| crystal | symmetry | system | theory | distance from Mg to O (the 2 nearest O) [Å] | stretching force constant between Mg and O (the 2 nearest O) [eV/Å²] | distance from Mg to O (the 3rd to 4th nearest O) [Å] | stretching force constant between Mg and O (the 3rd to 4th nearest O) [eV/Å²] | distance from Mg to O (the 5th nearest O) [Å] | stretching force constant between Mg and O (the 5th nearest O) [eV/Å²] |
|---|---|---|---|---|---|---|---|---|---|
| rhombohedral indium gallium zinc oxide (ZnInGaO4) | R3m, No. 160 | indium-site magnesium (Mg_In), ordered host, defect in charge state +1 | HSE | 2.01 | 4.6 | 2.09 | 2.8 | 2.19 | 0.2 |